Simulation summary

BeReON$_{2}$H (space group Pm)
functional: r2SCAN+rVV10
volume: 8.2 Å³ per atom